First-principles data

Tl$_2$PbFeBr$_6$ [P$\bar{1}$] was studied in r²SCAN+U+rVV10 shifted to the HSE06 gap, where its refractive index for 589 nm light polarised at an angle of 28° to the b-axis equals 2.22, its refractive index at 9° from [001] at a wavelength of 589 nm equals 2.24 and its refractive index for 589 nm light polarised at an angle of 51° to the a-axis equals 2.28.

Within r²SCAN+rVV10 shifted to the HSE06 gap, KBN$_2$H$_6$ [P2$_1$] is found to have a refractive index at 7° from [001] at a wavelength of 589 nm of 1.61, a refractive index (589 nm, nearly ⊥ bc plane) of 1.65 and an index of refraction along b at a wavelength of 589 nm of 1.65.

Ca$_2$MnBr$_6$ [P$\bar{3}$1m] was studied in r²SCAN+U+rVV10 shifted to the HSE06 gap, where its ordinary-ray index of refraction at a wavelength of 589 nm equals 1.87 and its refractive index along the c axis at 589 nm equals 1.83.

Within r²SCAN shifted to the HSE06 gap, Cs$_3$AgF$_6$ [I4/mmm] is found to have an ordinary-ray index of refraction at a wavelength of 589 nm of 1.75 and a refractive index along the c axis at 589 nm of 1.51.

Within r²SCAN shifted to the HSE06 gap, CaGeF4 [Amm2] is found to have a refractive index n$_a$ at 589 nm of 1.68, an index of refraction along b at a wavelength of 589 nm of 1.68 and a refractive index along the c axis at 589 nm of 1.65.

Within r²SCAN+U shifted to the HSE06 gap, BaGa$_3$Cr$_9$O$_{19}$ [P6$_3$mc] is found to have an ordinary-ray index of refraction at a wavelength of 589 nm of 2.17 and a refractive index along the c axis at 589 nm of 2.13.

CsBaYCl$_6$ [P$\bar{3}$1c] was studied in r²SCAN+rVV10 shifted to the HSE06 gap, where its ordinary-ray index of refraction at a wavelength of 589 nm equals 1.64 and its refractive index along the c axis at 589 nm equals 1.61.

Within r²SCAN shifted to the HSE06 gap, beta-PtO2 [Pnnm] is found to have a refractive index n$_a$ at 589 nm of 4.18, an index of refraction along b at a wavelength of 589 nm of 4.45 and a refractive index along the c axis at 589 nm of 4.30.

Within r²SCAN shifted to the HSE06 gap, Cu$_2$MgSe$_2$ [Pnnm] is found to have a refractive index n$_a$ at 589 nm of 3.01, an index of refraction along b at a wavelength of 589 nm of 3.01 and a refractive index along the c axis at 589 nm of 3.04.

CsMg4P3 [P4/mmm] was studied in r²SCAN+rVV10 shifted to the HSE06 gap, where its ordinary-ray index of refraction at a wavelength of 589 nm equals 2.73 and its refractive index along the c axis at 589 nm equals 2.69.

C$_{20}$H$_{36}$N$_2$O$_4$ [P$\bar{1}$] was studied in r²SCAN+rVV10 shifted to the HSE06 gap, where its refractive index at 36° from [001] at a wavelength of 589 nm equals 1.52, its refractive index for 589 nm light polarised at an angle of 51° to the b-axis equals 1.63 and its refractive index for 589 nm light polarised at an angle of 40° to the b-axis equals 1.67.

HgBeS2 [I-42d] was studied in r²SCAN shifted to the HSE06 gap, where its ordinary-ray index of refraction at a wavelength of 589 nm equals 2.78 and its refractive index along the c axis at 589 nm equals 2.60.

Within r²SCAN+rVV10 shifted to the HSE06 gap, C28H28Br2Cd2N4O10 [P-1] is found to have a refractive index for 589 nm light polarised at an angle of 44° to the a-axis of 1.52, a refractive index for 589 nm light polarised at an angle of 4° to the b-axis of 1.83 and a refractive index at 46° from [001] at a wavelength of 589 nm of 1.87.

Ca$_3$Mg$_5$Si$_8$O$_{24}$ [P1] was studied in r²SCAN shifted to the HSE06 gap, where its refractive index for 589 nm light polarised at an angle of 39° to the a-axis equals 1.65, its refractive index at 47° from [001] at a wavelength of 589 nm equals 1.66 and its refractive index at 48° from [001] at a wavelength of 589 nm equals 1.68.

HgRuBr$_6$ [C2/m] was studied in r²SCAN+rVV10 shifted to the HSE06 gap, where its refractive index at 44° from [001] at a wavelength of 589 nm equals 2.36, its refractive index for 589 nm light polarised at an angle of 31° to the b-axis equals 2.52 and its refractive index for 589 nm light polarised at an angle of 53° to the a-axis equals 2.70.

Al2(B3O7)(OH) [Pnma] was studied in r²SCAN shifted to the HSE06 gap, where its refractive index n$_a$ at 589 nm equals 1.45, its index of refraction along b at a wavelength of 589 nm equals 1.52 and its refractive index along the c axis at 589 nm equals 1.47.

Within r²SCAN shifted to the HSE06 gap, K$_2$HI$_2$O$_6$Cl [Pca2$_1$] is found to have a refractive index n$_a$ at 589 nm of 1.99, an index of refraction along b at a wavelength of 589 nm of 1.90 and a refractive index along the c axis at 589 nm of 1.82. In experiments on K2HI2O6Cl (phase not stated), the refractive index is 1.74 (at 1064 nm, middle principal value) and the refractive index is 1.67 (at 1064 nm, least principal value).

Within r²SCAN shifted to the HSE06 gap, brownmillerite Ba$_2$In$_2$O$_5$ is found to have a refractive index n$_a$ at 589 nm of 2.11, an index of refraction along b at a wavelength of 589 nm of 2.03 and a refractive index along the c axis at 589 nm of 2.02.

ordered TlIn$_{0.5}$Ga$_{0.5}$Br$_2$ [P2/m] was studied in r²SCAN+rVV10 shifted to the HSE06 gap, where its refractive index for 589 nm light polarised at an angle of 12° to the a-axis equals 2.57, its refractive index at 31° from [001] at a wavelength of 589 nm equals 2.58 and its index of refraction along b at a wavelength of 589 nm equals 2.58.

Sr6Y2Al4O15 [C2] was studied in r²SCAN shifted to the HSE06 gap, where its index of refraction along b at a wavelength of 589 nm equals 1.78, its refractive index at 32° from [001] at a wavelength of 589 nm equals 1.79 and its refractive index for 589 nm light polarised at an angle of 31° to the a-axis equals 1.80.

Within r²SCAN shifted to the HSE06 gap, Ag$_6$MgF$_8$ [R$\bar{3}$] is found to have an ordinary-ray index of refraction at a wavelength of 589 nm of 1.85 and a refractive index along the c axis at 589 nm of 1.91.

Within r²SCAN+U shifted to the HSE06 gap, BiMnO$_3$ [C2/c] is found to have a refractive index at 23° from [001] at a wavelength of 589 nm of 2.83, an index of refraction along b at a wavelength of 589 nm of 2.99 and a refractive index for 589 nm light polarised at an angle of 44° to the a-axis of 3.11.

Within r²SCAN shifted to the HSE06 gap, YCuOSe [P4/nmm] is found to have an ordinary-ray index of refraction at a wavelength of 589 nm of 2.81 and a refractive index along the c axis at 589 nm of 2.67.

Na$_2$AgNpO$_6$ [C2/m] was studied in r²SCAN shifted to the HSE06 gap (remark: Its Ag is formally divalent, but has no moment here. Opposed spins weren't tried, and may lie lower and have a far wider gap, so this state and its values may be false), where its n(589 nm) for E ⊥ bc equals 2.12, its index of refraction along b at a wavelength of 589 nm equals 3.08 and its refractive index along the c axis at 589 nm equals 3.16.